Computed values

conversion of adsorbed N(CH3)2 and adsorbed oxygen into adsorbed CH3NCH2 and adsorbed OH on Ru(0001)
functional: optB88-vdW//rev-vdW-DF2
remark: the same calculation in rev-vdW-DF2 missed its lab check
transition-state energy relative to the separately adsorbed reactants: 1.45 eV

reaction Mo(CH2CHCH2)Cp(CO)2* + O* → Mo(CH2CHCH)Cp(CO)2* + OH* on Mo(110)
functional: rev-vdW-DF2
remark: this method missed its lab check
transition-state energy relative to the separately adsorbed reactants: 1.67 eV